| compound | space group | case | theory | remark | result |
|---|---|---|---|---|---|
| tetragonal titanium trialuminide (Al₃Ti) | I4/mmm, no. 139 | isolated [100] nanowire with a diameter of 0.46 nm, made, D022 structure, 4 atoms per repeat, as Al3Ti | RPBE on rescaled r2SCAN geometries | functionals differ widely on its moments | maximum atomic magnetic moment 0.88 Bohr magnetons; minimum atomic magnetic moment m_min (negative when opposite to the largest moment) -0.04 Bohr magnetons; net total of the atom-resolved magnetic moments (4-atom cell) 0.90 Bohr magnetons |
| orthorhombic iridium monosilicide (IrSi) | Pnma, no. 62 | isolated [100] nanowire with a diameter of 0.44 nm, made, Ir₃Si₃ per period, 6 atoms in total | RPBE on rescaled r2SCAN geometries | partly reconstructed from the ideal cut | maximum atomic magnetic moment 0.22 Bohr magnetons; minimum atomic magnetic moment m_min (negative when opposite to the largest moment) 0.02 Bohr magnetons; net total of the atom-resolved magnetic moments (6-atom cell) 0.50 Bohr magnetons |
| NbP | I41md | free-standing 1.25 nm diameter [110] nanowire, 36 atoms per repeat, as Nb18P18 | r2SCAN meta-GGA | partly reconstructed from the ideal cut; magnetic here, unlike the bulk, perhaps spuriously; functionals differ widely on its moments; its moments gain little, and may vanish with more k-points | maximum atomic magnetic moment 0.67 Bohr magnetons; minimum atomic magnetic moment m_min (negative when opposite to the largest moment) -0.03 Bohr magnetons; net total of the atom-resolved magnetic moments (36-atom cell) 0.80 Bohr magnetons |
| tetragonal moly disilicide (MoSi₂) | I4/mmm, no. 139 | isolated [100] nanowire with a diameter of 1.65 nm, made, Mo₁₇Si₃₄ per period, 51 atoms in total | RPBE on rescaled r2SCAN geometries | functionals differ widely on its moments; its moments gain little, and may vanish with more k-points | maximum atomic magnetic moment 0.00 Bohr magnetons |